Calculated properties

## CeAuSiH (No. 164)
r²SCAN results
field gradient Vzz (Si): 2.89 ×10²¹ V/m²
field gradient's asymmetry (Si): 0.04
field gradient Vzz (H): 0.36 ×10²¹ V/m²
field gradient's asymmetry (H): 0.01
quadrupole coupling size (H): 0.025 MHz
highest NQR line (H): 0.019 MHz

## Sc3S2 (No. 166)
r²SCAN results
plasma frequency: 2.55 eV
rms Fermi velocity: 3.06 ×10⁵ m/s
resistivity times mean free path: 26.7 ×10⁻¹⁶ Ω m²
lowest plasma frequency: 2.49 eV
highest plasma frequency: 2.68 eV
resistivity times mean free path along best axis: 25.8 ×10⁻¹⁶ Ω m²

## RbIrH2Cl8 (P-1)
r2SCAN+rVV10 results
mean Bader basin volume (Rb): 27.2 Å³
mean Bader basin volume (Ir): 13.4 Å³
mean Bader basin volume (H): 3.3 Å³
mean Bader basin volume (Cl): 28.0 Å³

## Sc2H2BrCl3 (No. 156)
r2SCAN+rVV10 shifted to the HSE06 gap results
refractive index at 589 nm (across c): 2.29
refractive index at 589 nm (along c): 2.10

## Ca5Sb3O (No. 140)
r2SCAN+rVV10 results
remark: elastically unstable
elastic constant (C11): 86.8 GPa
elastic constant (C12): 18.4 GPa
elastic constant (C13): 29.6 GPa
elastic constant (C33): 81.0 GPa
elastic constant (C44): 40.3 GPa
elastic constant (C66): -7.0 GPa

## SrCo2Al3 (No. 63)
r²SCAN results
remark: With all its spins parallel, the crystal lies 31 meV per spin above this order in r2SCAN, which is far more than in the model. So its spins don't follow the model, and none of these values can be relied on
Neel temperature: 349 K
mean field temperature: 857 K
Curie Weiss temperature: 753 K
magnon bandwidth: 718 meV
fastest magnon speed: 35 km/s

## K2SCl6 (No. 225)
r2SCAN+rVV10 results
calculated least direct gap: 2.38 eV

## Sc3Au2Hg3 (No. 189)
r²SCAN results
volume: 20.6 Å³/atom

## MgGa6Sn (No. 38)
r²SCAN results
nearest neighbours (Ga–Ga): 2.70 Å
nearest neighbours (Mg–Ga): 2.88 Å
nearest neighbours (Ga–Sn): 2.90 Å

## MgAl2 (No. 141)
r²SCAN results
interband ε2 (3 eV): 6.7
interband ε2 (5 eV): 1.4

## Ba3Mg2Au4In2 (No. 164)
r²SCAN results
interband ε2 (3 eV): 3.0
interband ε2 (5 eV): 5.7

## ZrTi2Sb (No. 63)
r²SCAN results
nearest neighbours (Ti–Ti): 2.80 Å
nearest neighbours (Ti–Sb): 2.88 Å
nearest neighbours (Zr–Sb): 2.93 Å